Calculated properties

ordered Hf₀.₅Zr₀.₅N(001) surface [#59], 5.5 Å film by DFT-PBE → work function 3.51 eV
NaCl-type barium telluride(110) surface, 9.8 Å film by SevenNet-0 (machine-learned potential) → surface energy σ 0.37 J/m2
Li₅NCl₂ [#166], C on the N site (C_N), 1 in 4 by AM05 → M_tot per cell 0.997 μB, maximum atom-resolved spin moment 0.329 μB
Cr₅VSi₂ [#115] by DFT-PBEsol → E_form -0.45 eV atom⁻¹
GaYSe₃ [#156], 2D sheet, 1 layer by PBE+D3(BJ) → cleavage energy E_cl 0.45 J/m2
Nb2CN [Imma], neutral N-on-C antisite (site 2 of 2), 32-atom cell, from the pure elements by DFT-r2SCAN → formation enthalpy -1.08 eV
FeB-type lanthanum monosilicide [#62], neutral La vacancy (V_La), 32-atom cell, Si-rich by SevenNet-0 (machine-learned potential) → formation enthalpy 0.48 eV
ordered WS₁.₅Se₀.₅ [#164], neutral W vacancy (V_W) (next to 3 S and 3 Se), 36-atom cell by r2SCAN+D3(BJ) → average displacement of first-nearest-neighbor atoms away from the defect site -0.008 Å, largest displacement magnitude among host-lattice atoms 0.124 Å
ordered Hf₀.₅Ti₀.₅GaAs(100) surface [#5], 4.4 Å film by DFT-PBEsol → surface energy σ 0.99 J/m2
Sc3Cd2AgSn3 [Amm2] by DFT-PBEsol → mixing energy relative to ScAgSn and ScCdSn in the P6̄2m structure 3.760 meV/atom
Au₂Sc₃CsTe₆(110) surface [#12], 12.0 Å film by DFT (LDA) → calculated band gap 0.53 eV
AlSc₂N₃ [#71], Pb on the Sc site (Pb_Sc), 1 in 10 by PET-OMAD-S (machine-learned potential) → substitution energy 7.47 eV